Computed values

[rev-vdW-DF2] a-SiO2 surface at a coverage of 4.1 OH/nm², band of the bend of OH bonded to Si (mixed with the Si-O stretch of OH bonded to Si; motion of the slab's own bonds; the higher in wavenumber of 2 such; one mode per cell) at the reacting site after the step O-H* + HfCl4 → O-HfCl3* + HCl, in-plane cell area of 1.5 nm² (remark: not checked against measurements; one small patch, and a learned potential made the glass; the product may have lower forms): per-cell infrared absorption intensity for light polarized normal to the surface = 21 km/mol
[r2SCAN+rVV10] (2×1) Si(001) with H termination everywhere else, band of the twist of BH2 bonded to two Si (mixed with the wag of H bonded to B and Si; one mode per cell) at the reacting site after the step B2H6(g) → BH3* + BH3(g) (at the two atoms of one dimer (bare Si and bare Si)), in-plane cell area of 2.4 nm² (remark: not checked against measurements; the product may have lower forms): per-cell infrared absorption intensity for light polarized normal to the surface = 0.0 km/mol